Computed values

When RhIr5 (Cmmm) is calculated with r2SCAN, the 4d-projected local density of states at the Fermi level per eV per rhodium atom is 0.84 and the 5d-projected local density of states at the Fermi level per eV per iridium atom is 0.85.